DFT results

Within r2SCAN+U, scaled to measurement, ordered Sr0.8Ca0.2O [I4/m, no. 87] is found to have a r2SCAN+U-derived photon energy of Mn(II) emission of 1.97 eV. Within r2SCAN+U, scaled to measurement, ordered Mg0.75Zn0.25S [P-43m, no. 215] is found to have a r2SCAN+U-derived photon energy of Mn(II) emission of 2.30 eV. CdZn3Ge4N8 [P1, no. 1] was studied in r2SCAN+U, scaled to measurement, where its r2SCAN+U-derived photon energy of Mn(II) emission equals 2.25 eV. Zn3BeSe4 [P-43m, no. 215] was studied in r2SCAN+U, scaled to measurement, where its r2SCAN+U-derived photon energy of Mn(II) emission equals 2.09 eV. CaHf(BO3)2 [R-3] (ion: Mn2+) was studied in r2SCAN+U, scaled to measurement, where its r2SCAN+U-derived photon energy of Mn(II) emission equals 2.135 eV. Within r2SCAN+U, scaled to measurement, CaMgGeO4 olivine (remark: relaxed in a mixed state, so perhaps too high) is found to have a r2SCAN+U-derived photon energy of Mn(II) emission of 2.03 eV. Within r2SCAN+U, scaled to measurement, CdZn2S3 [Cc] is found to have a r2SCAN+U-derived photon energy of Mn(II) emission of 2.21 eV. anhydrite (CaSO4) [Cmcm] was studied in r2SCAN+U, scaled to measurement, where its r2SCAN+U-derived photon energy of Mn(II) emission equals 2.56 eV. ZnBeO2 [Pna2_1, no. 33] was studied in r2SCAN+U, scaled to measurement, where its r2SCAN+U-derived photon energy of Mn(II) emission equals 2.27 eV. Within r2SCAN+U, scaled to measurement, AgZnPO4 [P2_1/c, no. 14] is found to have a r2SCAN+U-derived photon energy of Mn(II) emission of 2.27 eV. ZnHfN2 [P3m1, no. 156] was studied in r2SCAN+U, scaled to measurement, where its r2SCAN+U-derived photon energy of Mn(II) emission equals 1.97 eV. clinopyroxene CaZnGe2O6 [C2/c, no. 15] was studied in r2SCAN+U, scaled to measurement, where its r2SCAN+U-derived photon energy of Mn(II) emission equals 1.86 eV.